DFT results

hexagonal NbSi2(10-10)/cubic CdTe(110) was studied in r2SCAN+rVV10 (remark: this method failed a lab check: work of separation), where its work of separation (WoS) equals 1.36 J/m2. FeB-type ZrGe(001)/antifluorite Rh2P(111) was studied in r2SCAN+rVV10, where its work of separation (WoS) equals 2.95 J/m2, its shortest interfacial contact distance equals 2.55 Å and its work function difference (ZrGe minus Rh2P) equals -0.76 eV.